DFT results

| crystal | space group | theory | result |
|---|---|---|---|
| monoclinic Ag1 K1 Na1 Sb1 | No. 11 | r2SCAN+SOC | SOC-induced valence-band spin splitting 0.00 meV; valence-band spin-splitting constant 0.00 eV Å; spin splitting of the conduction band 0.00 meV; conduction-band spin-splitting coefficient α 0.00 eV Å |
| triclinic Al2 S3 Se1 Zn1 | No. 1 | r2SCAN+SOC | SOC-induced valence-band spin splitting 0.00 meV; spin splitting of the conduction band 0.00 meV |
| Ag3TeS3I | R3m | r2SCAN+SOC | SOC-induced valence-band spin splitting 26 meV; spin splitting of the conduction band 0.00 meV; conduction-band spin-splitting coefficient α 0.17 eV Å |
| orthorhombic B2 Ba1 H14 N2 | No. 30 | r2SCAN+SOC | SOC-induced valence-band spin splitting 0.00 meV; spin splitting of the conduction band 0.00 meV |
| orthorhombic Ba1 Ge1 O4 Sr1 | No. 19 | r2SCAN+SOC | SOC-induced valence-band spin splitting 4 meV; spin splitting of the conduction band 0.00 meV |
| Fr2Ga2As2O7 | Imm2 | r2SCAN+SOC | SOC-induced valence-band spin splitting 11 meV; valence-band spin-splitting constant 0.15 eV Å; spin splitting of the conduction band 0.00 meV |
| monoclinic Pb1 Rb2 S2 | No. 14 | r2SCAN+SOC | SOC-induced valence-band spin splitting 0.00 meV; valence-band spin-splitting constant 0.00 eV Å; spin splitting of the conduction band 0.00 meV; conduction-band spin-splitting coefficient α 0.00 eV Å |
| orthorhombic Al1 Sb3 Sr3 | No. 64 | r2SCAN+SOC | SOC-induced valence-band spin splitting 0.00 meV; valence-band spin-splitting constant 0.00 eV Å; spin splitting of the conduction band 0.00 meV; conduction-band spin-splitting coefficient α 0.00 eV Å |
| tetragonal Cd1 Hg1 S2 | No. 115 | r2SCAN+SOC | SOC-induced valence-band spin splitting 0.00 meV; valence-band spin-splitting constant 0.17 eV Å; spin splitting of the conduction band 0.00 meV; conduction-band spin-splitting coefficient α 0.14 eV Å |
| tetragonal Ce1 F2 O1 | No. 123 | r2SCAN+SOC | SOC-induced valence-band spin splitting 0.00 meV; valence-band spin-splitting constant 0.00 eV Å; spin splitting of the conduction band 0.00 meV; conduction-band spin-splitting coefficient α 0.00 eV Å |
| monoclinic C10H14Cl3NO5 | No. 4 | r2SCAN+SOC | SOC-induced valence-band spin splitting 1 meV; spin splitting of the conduction band 0.00 meV |
| rhombohedral La3 O6 Pb1 | No. 148 | r2SCAN+SOC | SOC-induced valence-band spin splitting 0.00 meV; valence-band spin-splitting constant 0.00 eV Å; spin splitting of the conduction band 0.00 meV; conduction-band spin-splitting coefficient α 0.00 eV Å |